Computed values

SnTiLi₂S₄ (Cm, monoclinic) by DFT (r2SCAN) => mass density 2.84 g/cc, E_hull (compound itself excluded from the hull) 85 meV per atom, E_coh 4.07 eV/atom
magnesium oxalate (MgC₂O₄) (P2₁/c, monoclinic) by r²SCAN+rVV10 => mass density 2.70 g/cc, E_hull (compound itself excluded from the hull) 96 meV per atom, E_coh 5.91 eV/atom
Al₃RbTe₅ (Cm, monoclinic) by DFT (r2SCAN) => mass density 4.17 g/cc, E_hull (compound itself excluded from the hull) 29 meV per atom, E_coh 3.26 eV/atom
In₅Mg₄ (I4/mmm, tetragonal) by DFT (r2SCAN) => mass density 5.30 g/cc, E_hull (compound itself excluded from the hull) 35 meV per atom, E_coh 2.18 eV/atom, density of states at the Fermi level 0.38 per eV per atom